[DFT-r2SCAN] orthorhombic hafnium zirconium nitride (Hf₂ZrN₄) [Pnma]: shear modulus μ = 106 GPa, E = 274 GPa
[r²SCAN+U] Mg3WO6 [R-3]: shear modulus μ = 73 GPa, E = 187 GPa
[DFT-r2SCAN] orthorhombic rhodium zinc boride (Rh₈Zn₅B₄) [Cmmm]: mass per unit volume = 9.77 g/cm^3, decomposition energy (negative if stable) = 5 meV atom⁻¹, E_coh per atom = 4.90 eV atom⁻¹, Fermi-level density of states = 0.23 per eV per atom
[DFT-r2SCAN] rhombohedral BaMg₂O₈Sb₂ [R3̄]: bulk modulus B_0 = 51 GPa
[r²SCAN+U] triclinic Cu₉O₃₂P₈ [P1̄] (remark: the magnetic order is undecided): total magnetic moment per atom = 0.06 Bohr magnetons per atom
[DFT-r2SCAN] monoclinic PdBi intermetallic [P2₁/c]: formation energy per atom = -0.26 eV atom⁻¹
[DFT-HSE06] rhombohedral magnesium aluminum selenide (Mg₃Al₂Se₆) [R3̄m]: calculated direct gap E_g^dir = 2.14 eV, calculated band gap in the presence of spin-orbit coupling = 2.00 eV, mass per unit volume = 3.84 g/cm^3, decomposition energy (negative if stable) = 23 meV atom⁻¹
[DFT-PBEsol] cubic iron titanium telluride (FeTiTe) [F4̄3m]: volume per atom = 16.3 A^3/atom